First-principles data

Mo(110) (bare) versus the hydroxylated monoclinic ZrO₂(-111) surface (4.5 bridging OH groups per nm²), initial uptake of MoCl5 after the inhibitor 3-hexyne (100 Pa; a full layer wherever it stays), precursor partial pressure 10 Pa / transition-state theory on r2SCAN+rVV10 (no better than guessing on published processes) (remark: this method missed its lab check on sticking probabilities; first steps on ideal surfaces, not a film's selectivity; the limits are for a further step that takes 1 s or no time; this approach missed its lab check on selectivity; uptake on Mo(110) is rough; uptake on ZrO2 is rough) / lower limit of log10 of the uptake rate on Mo(110) over that on ZrO2 (400 °C): -2.4 / lower limit of log10 of the uptake rate on Mo(110) over that on ZrO2 (550 °C): -5.2 / upper limit of log10 of the uptake rate on Mo(110) over that on ZrO2 (400 °C): 0.0 / upper limit of log10 of the uptake rate on Mo(110) over that on ZrO2 (550 °C): 0.0